Simulation summary

We ran MS0 on CdPb3S4 (Imma) (remark: doubtful: it includes the strain energy of another functional's geometry) and found that its energy relative to the P4/mmm ordering is -12.53 meV/atom. We ran DFT (r2SCAN) on CrFe3Ta4 (I4/mmm) (I4/mmm chemical order, 42% hetero-pairs) (remark: doubtful) and found that its energy relative to the P4/mmm ordering is 5.708 meV/atom. We ran RPA@r²SCAN on Ba3CaS4 (I4/mmm) and found that its energy relative to the P4/mmm ordering is -2.253 meV/atom. When Fe2Hf3Ni (I4/mmm) (I4/mmm chemical order, 56% hetero-pairs) is calculated with hybrid DFT (HSE06) (remark: doubtful: it includes the strain energy of another functional's geometry), the energy relative to the P4/mmm ordering is 4.582 meV/atom. When Co2MnNi9 (I4/mmm) (I4/mmm chemical order, 67% hetero-pairs) is calculated with DFT (PBEsol), the energy relative to the P4/mmm ordering is -3.404 meV/atom, the polycrystalline Poisson's ratio ν (Hill average) is 0.287, the longitudinal sound velocity v_l (polycrystalline) is 6.366 km s⁻¹, the shear sound speed (polycrystalline) is 3.481 km s⁻¹ and the elastic Debye temperature θ_D is 526.7 K. We ran hybrid DFT (HSE06) on La3Mg4Sr (I41/amd) (remark: doubtful: it includes the strain energy of another functional's geometry) and found that its energy relative to the P4/mmm ordering is 1.056 meV/atom. We ran RPA@r²SCAN on CdHgSe2 (R-3m) and found that its energy relative to the P4/mmm ordering is 13.07 meV/atom. When AgAuSn4 (Fd-3m) is calculated with BEEF-vdW (remark: doubtful: it includes the strain energy of another functional's geometry), the energy relative to the P4/mmm ordering is 0.895 meV/atom. We ran MACE-MPA-0 (machine-learned potential) on Cu2Pt9Ti (I4/mmm) (I4/mmm chemical order, 56% hetero-pairs) and found that its energy relative to the P4/mmm ordering is -2.285 meV/atom. We ran r²SCAN+SOC on TaPt6Pb (Amm2) (remark: doubtful: it includes the strain energy of another functional's geometry) and found that its energy relative to the P4/mmm ordering is 19.52 meV/atom. When Al6NbTa (Amm2) is calculated with hybrid DFT (HSE06) (remark: doubtful: it includes the strain energy of another functional's geometry), the energy relative to the P4/mmm ordering is -0.250 meV/atom. When C4MoV3 (Imma) is calculated with HISS (remark: doubtful: it includes the strain energy of another functional's geometry), the energy relative to the P4/mmm ordering is -5.232 meV/atom. When HfPd6Al (Amm2) is calculated with DFT-LDA (remark: doubtful: it includes the strain energy of another functional's geometry), the energy relative to the P4/mmm ordering is 10.44 meV/atom. When Ti3RuZn2 (I4/mmm) (I4/mmm order with 67% unlike pairs) is calculated with r²SCAN-L (remark: doubtful: it includes the strain energy of another functional's geometry), the energy relative to the P4/mmm ordering is 42.99 meV/atom. When GaGe2Ni9 (I4/mmm) (I4/mmm chemical order, 67% hetero-pairs) is calculated with N12 (remark: doubtful: it includes the strain energy of another functional's geometry), the energy relative to the P4/mmm ordering is -0.248 meV/atom. When Ag2AlLaPb (I4mm) (I4mm chemical order, 50% hetero-pairs) is calculated with DFT (PBEsol) (remark: doubtful), the energy relative to the P4/mmm ordering is -20.64 meV/atom. We ran MS1 on IrSc3Zn2 (I4/mmm) (I4/mmm chemical order, 56% hetero-pairs) (remark: doubtful: it includes the strain energy of another functional's geometry) and found that its energy relative to the P4/mmm ordering is -15.20 meV/atom. We ran PET-OMat-S (machine-learned potential) on CdPb3Se4 (I4/mmm) (ordered, space group I4mm) and found that its energy relative to the P4/mmm ordering is 2.915 meV/atom. We ran vdW-DF2 on ZrNbZn6 (Amm2) (remark: doubtful: it includes the strain energy of another functional's geometry) and found that its energy relative to the P4/mmm ordering is 0.471 meV/atom. When Fe3RuTi4 (I4/mmm) (I4/mmm chemical order, 42% hetero-pairs) is calculated with MS-PBEl (remark: doubtful: it includes the strain energy of another functional's geometry), the energy relative to the P4/mmm ordering is 3.187 meV/atom. When IrRu2Ti3 (I4/mmm) (I4/mmm chemical order, 67% hetero-pairs) is calculated with OFR2 (remark: doubtful: it includes the strain energy of another functional's geometry), the energy relative to the P4/mmm ordering is -5.856 meV/atom. When AlCo3Ga2 (I4/mmm) (I4/mmm chemical order, 67% hetero-pairs) is calculated with WC (remark: doubtful: it includes the strain energy of another functional's geometry), the energy relative to the P4/mmm ordering is 0.397 meV/atom. We ran AM05 on Sr4MgZn3 (I4/mmm) (remark: doubtful: it includes the strain energy of another functional's geometry) and found that its energy relative to the P4/mmm ordering is -3.202 meV/atom. When AgScZn6 (Amm2) is calculated with SG4 (remark: doubtful: it includes the strain energy of another functional's geometry), the energy relative to the P4/mmm ordering is 34.88 meV/atom.